Simulation summary

crystal; case; method; remark; result
gaseous PtF3⁻; singlet, anion of: platinum trifluoride; ωB97X-D3(BJ); -; "shortest Pt–F bond length (central atom to ligand) 1.913 angstrom; longest center-to-ligand Pt–F distance 1.971 angstrom; narrowest F–Pt–F angle 94 deg; maximum bond angle θ(F-Pt-F) 171 deg"
gaseous PtF6; -; PBE0-D3(BJ); spin-orbit coupling is treated only roughly; "shortest Pt-F bond length (center to ligand) 1.824 angstrom; maximum centre–ligand Pt–F bond distance 1.853 angstrom; central Pt atomic charge from intrinsic atomic orbitals 2.44 e; net Bader charge on the Pt center 2.61 e"